Computed values

According to r2SCAN+rVV10, the reaction O-H* + TiCl4 → O-TiCl3* + HCl (first ligand exchange) on hydroxylated rutile SnO2(110), with 4.7 terminal OH and 4.7 bridging OH per nm² (1.29 nm² cell) (remark: sensitive to the slab's thickness) has a Ti-O bond length of the newly formed bond in the product of 1.73 angstrom.
At the harmonic transition-state theory on RPBE//rev-vdW-DF2 level, the reaction CHC(O)O* + O* → CC(O)O* + OH* on the Ir(100) surface shows a log10 of the forward rate constant in s⁻¹ at 200 °C, per site at unit coverages of 5.5, a log10 of the forward rate constant in s⁻¹ at 300 °C, per site at unit coverages of 6.8, a log10 of the forward rate constant in s⁻¹ at 400 °C, per site at unit coverages of 7.7 and a log10 of the backward rate constant in site⁻¹ s⁻¹ at 300 °C and unit coverages of 6.8.
According to r2SCAN, P at the Se position in zinc selenide ZnSe (charge -1, atom: Se with 4 Zn at 2.44 to 2.50 Å, 4.0 Å from the defect) has a ground-state partial charge on selenium from Bader analysis of -0.80 e and a Se Bader charge variation ΔQ with respect to the perfect lattice of 0.00 e.
According to HSE06 on r2SCAN geometries, an O atom (bonded to 4 In; 3.07 Å from the defect) at an O vacancy holding one H (charge +1; as H on metal; the missing O was bonded to 3 In and 1 Ga; nearest metals Ga at 1.8 Å, In at 2.2 Å, In at 2.3 Å, In at 2.8 Å and Ga at 3.4 Å) in a-In-Ga-O (cation ratio In:Ga = 3:1) (remark: such values missed their lab check; a learned potential made the glass) has a nuclear quadrupole coupling constant C_Q of ¹⁷O of -2.56 MHz.
According to RPBE//r2SCAN+rVV10, the reaction O-H* + SbCl3 → O-SbCl2* + HCl (first ligand exchange) on silanol-terminated SiO2(101) in the α-cristobalite structure, α_OH = 4.9 OH/nm² (single silanols only) (A = 1.63 nm² per surface cell) (remark: not checked against measurements) has an E_ads of the unreacted molecule (negative = bound) of 0.09 eV, a reaction energy after desorption of the gaseous product, relative to the separated reactants of 0.65 eV, a reaction energy at the most stable site found, from separated reactants to separated products of 0.46 eV, a reaction energy ΔE, separated reactants → adsorbed products (before desorption) of 0.83 eV and an energy of desorption of the gaseous product of -0.18 eV.
At the r2SCAN level, an O atom (bonded to 2 In and 2 Zn; 2.74 Å from the defect) at an O vacancy with one H 2.5 Å away (charge -1; as H on metal; the missing O was bonded to 3 In; the metals nearest to the vacant site are In at 1.9 Å, In at 2.2 Å, In at 2.4 Å, In at 2.5 Å and Ga at 3.6 Å) in amorphous mixed oxide of indium, gallium and zinc in the atomic proportions 5:1:6 (remark: not checked against measurements; a learned potential made the glass; it may ionize in a larger cell; metals trap two of the electrons, and in HSE06 such forms are almost never as stable as charge +1; includes a lasting rearrangement of the glass; without the cell's charged background, about 0.2 eV higher per unit of positive charge; with the core hole its sign may differ) shows an initial-state O 1s binding energy relative to the average for oxygen in the defect-free film of -0.13 eV and an initial-state ΔBE(O 1s) vs. the same atom without the defect of 0.08 eV.
At the HSE06 level, an O vacancy in the interface region of SiO2 on relaxed Si0.25Ge0.75(001) (z = 5.6 Å into a-SiO2 (z = 0 at interface 2), bonding neighbors: 2 Si) (remark: one site in one model; shallow levels aren't counted) shows a q (E_VBM ≤ E_F ≤ E_CBM, Si0.25Ge0.75) of 0.00 e.
According to r2SCAN ΔSCF on r2SCAN+rVV10 geometries, a C atom (bonded to 3 H and O; one of 4 alike) of intact adsorbed Ti(OMe)4 on hydroxylated α-Al2O3(0001), with 15.3 bridging OH per nm² (coverage 0.73 per nm²) (remark: not checked against measurements) has a core-level C 1s binding-energy shift (relative to C bonded to 3 H and O in gaseous Ti(OMe)4) of -0.90 eV, an initial-state part of the C 1s shift (relative to C bonded to 3 H and O in gaseous Ti(OMe)4) of 0.01 eV and a final-state (screening) part of the C 1s shift (relative to C bonded to 3 H and O in gaseous Ti(OMe)4) of -0.91 eV.
At the r2SCAN with HSE06 band edges level, Co at the Zr position in hafnium zirconium oxide HfZrO4 (space group P-1, No. 2) (alloy with an ordered atomic arrangement) (remark: less sure for a partly filled d or f shell; a charge may not be stable; the carriers may be the host's own; the host's gap may be too narrow; this method missed its lab check) shows an ε(-2/-3) − E_v of 5.23 eV and an E_c − ε(-2/-3) of 0.15 eV.
At the HSE06 level, interstitial H neighboring N at the O position in zinc oxide ZnO (M_tot = 1 μ_B at q = +1, M_tot = 0 μ_B at q = 0, metastable state at q = +1) shows an ε(+1/0) − E_v of 0.20 eV and an E_c − ε(+1/0) of 2.34 eV.
At the rev-vdW-DF2 level, the elementary step CH3NH2* → CH2NH2* + H* on D0₂₃-type ZrAl3(110) with Al termination shows a TS C···H distance (bond cleavage) of 1.51 angstrom, a ν_imag of the transition state (magnitude, slab frozen) of 1318 1/cm, a net atomic Bader charges summed over the adsorbate in the transition state of -0.76 e and a zero-point vibrational energy correction to the forward reaction barrier of -0.19 eV.
According to rev-vdW-DF2, the reaction RuCp2* → Ru(Cp)* + (Cp)* on Al-terminated RuAl(100) precovered with 3.1 CH3CH(CH2)CH3 per nm² (in-plane cell area 1.61 nm²) (remark: this method missed its lab check on clean surfaces' barriers; DFT didn't follow the whole path; the clean surface's value is doubtful) has a ΔE_TS relative to the clean surface (gas-phase reference for both) of 1.02 eV.
According to r2SCAN, Ru (space group Fm-3m) (in biaxial tension in (100), equal strains in the plane, free along its normal) (remark: run without spin, though a magnetic state lies lower at the highest stress) has a perpendicular strain ε_⊥ at an in-plane biaxial strain of 0.8% of -0.8 %, a perpendicular strain ε_⊥ at an in-plane biaxial strain of 2% of -1.9 % and a perpendicular strain ε_⊥ at an in-plane biaxial strain of 4% of -3.5 %.
At the DD-r2SCAN level, interstitial W in gallium arsenide GaAs (total magnetization (μB): 1 for q = +1, 0 for q = 0) (remark: such values missed their lab check) shows a FWHM at 0 K of the luminescence from electron capture by a centre of charge +1 of 0.11 eV and a FWHM at 0 K of the luminescence from hole capture by a centre of charge 0 of 0.12 eV.
According to r2SCAN+rVV10, B3 (zinc blende) Al0.67Sc0.33N with 2.08% of the anion sites substituted by As (zero stress, one Al32Sc16N47As special quasirandom structure (SQS)) has an average Bader charge of Al of 2.48 e, an average Bader charge of Sc of 1.87 e, an average Bader charge of N of -2.27 e and an average Bader charge of As of -2.27 e.
At the HSE06 level, Be on a lattice site in C (space group Fd-3m, No. 227) (charge 0, spin 1, about Cs symmetry, nucleus: C with 4 C at 1.53 to 1.55 Å, 2.41 Å from the atom with the most spin, mean of 6 alike) shows a ¹³C isotropic hyperfine parameter a_iso of 9.51 MHz, an anisotropic ¹³C HFC A_aniso (A∥ = A_iso + 2A_aniso) of 2.77 MHz, a N↑ − N↓ in the atom's Voronoi cell of 0.039 electrons, an integrated s spin density inside the atomic PAW sphere of 0.003 electrons and a N_p↑ − N_p↓ in the atom's PAW sphere of 0.028 electrons.
According to HSE06, Cu on Zr's site in ZrSiO4 (space group I41/amd) (remark: this method missed its lab check on levels) has a FWHM at 300 K of the luminescence from hole capture by a centre of charge -3 of 0.69 eV.
At the r2SCAN level, an O atom (bonded to 3 In and 1 Zn; 3.96 Å from the defect) at interstitial H (charge +1; as a hydroxyl; nearest metals Zn at 2.3 Å, Zn at 2.4 Å, In at 2.7 Å, Zn at 2.9 Å and Zn at 3.2 Å) in a-In-Zn-O (cation ratio In:Zn = 1:3) (remark: such values missed their lab check; a learned potential made the glass; includes a lasting rearrangement of the glass) shows a nuclear quadrupole coupling constant C_Q of ¹⁷O of -2.50 MHz and a quadrupolar asymmetry parameter η_Q of 0.41.
At the ωB97M-V//r2SCAN+rVV10 level, SiHMe3 adsorbed on bare β-Si3N4(0001) (coverage 0.67 per nm², reacted: split into SiC2H7 (on N and Si) and CH3 (on Si), 1 Si-C bond opened) (remark: not checked against measurements; the surface is metastable, as it has a lower form; other products may be lower) shows an E_ads for reactive adsorption from the gas phase (negative if exothermic) of -4.43 eV.
According to PBEsol on r2SCAN geometries, Ta migration by the interstitial mechanism in V2N (space group P-31m) (remark: not checked against measurements) has a ΔE (true interstitial − most stable form, on a host atom's site) of 1.05 eV.
At the HSE06 level, As at the Al position in aluminum nitride AlN (total magnetization (μB): 0 for q = +2, 1 for q = +1) (remark: one charge is never the lowest (negative U)) shows an ε(+2/+1) − E_v of 3.61 eV and an E_c − ε(+2/+1) of 1.99 eV.
At the r2SCAN level, an O atom (bonded to 4 Ga; 2.64 Å from the defect) at interstitial H (charge -1; as H on metal; nearest metals Ga at 1.6 Å, Ga at 2.1 Å, In at 2.9 Å, Ga at 3.0 Å and Ga at 3.0 Å) in a-In-Ga-O (cation ratio In:Ga = 1:5) (remark: such values missed their lab check; a learned potential made the glass; usually not the lowest form at this charge) shows a nuclear quadrupole coupling constant C_Q of ¹⁷O of -1.81 MHz and a quadrupolar asymmetry parameter η_Q of 0.37.
According to r2SCAN, an O atom (bonded to 1 Ga and 3 Zn; 2.84 Å from the defect) at an O vacancy with one H 2.1 Å away (charge -1; as H on metal; the missing O was bonded to 1 Ga and 2 Zn; the metals nearest to the vacant site are Ga at 1.5 Å, Zn at 1.6 Å, Zn at 1.9 Å, Ga at 3.3 Å and Zn at 3.4 Å) in amorphous mixed oxide of indium, gallium and zinc in the atomic proportions 1:1:4 (remark: such values missed their lab check; a learned potential made the glass; it may ionize in a larger cell; metals trap two of the electrons, and in HSE06 such forms are almost never as stable as charge +1) has a nuclear quadrupole coupling constant C_Q of ¹⁷O of 1.82 MHz and a quadrupolar asymmetry parameter η_Q of 0.27.
At the r2SCAN level, the 16 O atoms (those within 4 Å of the defect) at an O vacancy holding one H (charge -1; as H on metal; the missing O was bonded to 4 In; nearest metals In at 1.8 Å, In at 1.9 Å, In at 2.1 Å, In at 2.8 Å and Ga at 3.7 Å) in amorphous mixed oxide of indium, gallium and zinc in the atomic proportions 5:1:3 (remark: not checked against measurements; a learned potential made the glass; it may ionize in a larger cell; metals trap two of the electrons, and in HSE06 such forms are almost never as stable as charge +1; without the cell's charged background, about 0.2 eV higher per unit of positive charge) shows an initial-state ⟨E_B(defect) − E_B(no defect)⟩ for the O 1s level of the same atoms of -0.05 eV.
According to PBE0-D3(BJ)/SMD//B3LYP-D4 with no outer waters, the aqueous conversion of [Co(C2H5O7P2)(H2O)3] (octahedral, quintet, ligand bound by 1 alcohol O and 2 phosphoryl O, protonated at phosphoryl O ×2) to [Co(C2H5O7P2)(H2O)4] (octahedral, quintet, ligand bound by 2 phosphoryl O, protonated at phosphoryl O ×2) (balanced by liquid water; ligand, in any protonation state: 1-hydroxyethane-1,1-diphosphonate) (remark: not checked against measurements; a ligand is largely a radical, so the oxidation state is only formal) has a change in standard Gibbs free energy at 25 °C of 11.3 kJ mol⁻¹.
According to r2SCAN, an O atom (bonded to 2 In and 2 Ga; 3.17 Å from the defect) at interstitial H (charge -1; as H on metal; nearest metals Ga at 1.7 Å, In at 2.1 Å, Zn at 3.5 Å, Ga at 3.6 Å and Ga at 3.8 Å) in amorphous mixed oxide of indium, gallium and zinc in the atomic proportions 1:2:1 (remark: such values missed their lab check; a learned potential made the glass; usually not the lowest form at this charge; includes a lasting rearrangement of the glass) has a nuclear quadrupole coupling constant C_Q of ¹⁷O of -1.84 MHz and a quadrupolar asymmetry parameter η_Q of 0.65.
At the RPBE level, diffusion of the pair of substitutional In and a vacancy on Ni sites along the Σ5 (310)[001] symmetric tilt grain boundary in CsCl-type NiAl (remark: not checked against measurements; a lower path may exist) shows a diffusion barrier along [001] of 1.93 eV, an excess migration barrier over bulk for the easiest direction of -0.42 eV and a migration barrier in the easiest direction minus the bulk's, plus the segregation energy of -2.87 eV.
According to G0W0@ωB97X-D3(BJ)//ωB97X-D3(BJ), gaseous AlF3(OMe2) (name: (dimethyl ether)trifluoroaluminium) (remark: not checked against measurements) has an ionization energy of occupied level 14, counted from the highest, degenerate levels grouped of 23.3 eV, an ionization energy of occupied level 15, counted from the highest, degenerate levels grouped of 25.4 eV, an ionization energy of occupied level 16, counted from the highest, degenerate levels grouped of 34.8 eV, an ionization energy of occupied level 17, counted from the highest, degenerate levels grouped of 35.5 eV and an ionization energy of occupied level 18, counted from the highest, degenerate levels grouped of 35.6 eV.
According to DD-PBE0 on HSE06 geometries, La on Hf's site in HfO2 (space group Pca21) (charge 0, spin 1/2, about C1 symmetry, nucleus: Hf with 7 O at 2.04 to 2.25 Å, 3.13 Å from the atom with the most spin) (remark: a lower, rearranged state exists; the electron may be partly the host's own; the isotropic part lacks core polarization) has an A_iso(¹⁷⁷Hf) of -6.58 MHz and a dipolar ¹⁷⁷Hf hyperfine coupling constant T (A∥ = a_iso + 2T) of -0.29 MHz.
According to HSE06, O vacancy near the amorphous La2O3/amorphous HfO2 interface (z = 5.7 Å into a-La2O3 (z = 0 at interface 1), bonding neighbors: 4 La) (remark: one site in one model; a metastable level; the glass itself may hold the carrier; a lower electronic state wasn't relaxed; a nearby site is lower; a lower state of another sort isn't counted; not converged with the cell's size; this method missed its lab check; includes rebonding) has a Franck–Condon (vertical) transition level from charge +1 to 0, above E_v of a-La2O3 of 4.81 eV, a Franck-Condon shift in the final state of the +1 → 0 charge transition of 0.73 eV, a Franck–Condon (vertical) transition level from charge 0 to +1, above E_v of a-La2O3 of 3.36 eV, a Franck-Condon shift in the final state of the 0 → +1 charge transition of 0.72 eV and a total mass-weighted displacement, +1/0 of 11.0 amu^½ Å.
At the rev-vdW-DF2 level, the reaction AlH2(N(CH3)2)* → AlH2* + N(CH3)2* on Al/Cu-terminated θ-CuAl2(101) (remark: this method missed its lab check) shows a forward barrier E_a,fwd, referenced to the adsorbed reactant of 0.73 eV and a transition-state energy referenced to the vapour-phase reactant of -1.27 eV.
According to rev-vdW-DF2, CHOH adsorbed on Rh(211) precovered with 1.7 (Cp) per nm² (1.78 nm² cell) (remark: the search may have missed a lower arrangement of the layer) has a total net Bader charge summed over the adsorbate atoms of -0.14 e, a work function change upon adsorption, ΔΦ of 0.05 eV and a largest harmonic frequency of the adsorbed species of 3173 1/cm.